Calculations on CH<sub>3</sub>C(CH<sub>2</sub>)N/Mo(110) with rev-vdW-DF2 yield a shortest interfacial C–Mo bond, adsorbate C to surface Mo of 2.22 Å, a shortest interfacial H–Mo bond, adsorbate H to surface Mo of 2.07 Å, a shortest interfacial N–Mo bond, adsorbate N to surface Mo of 2.06 Å, a length of the longest C-H bond within the adsorbed species of 1.15 Å, a maximum C–C bond distance in the adsorbate of 1.50 Å and a C-N bond length of the adsorbed species of 1.38 Å. With rev-vdW-DF2, we obtain for the Mo<sub>2</sub>N(001) slab (β phase, Mo/N termination) with CHNH adsorbed a shortest interfacial C–Mo bond, adsorbate C to surface Mo of 2.15 Å, a shortest interfacial N–Mo bond, adsorbate N to surface Mo of 2.16 Å, a C-H bond length of the adsorbed species of 1.11 Å, a C-N bond length of the adsorbed species of 1.43 Å and a N-H bond length of the adsorbed species of 1.03 Å.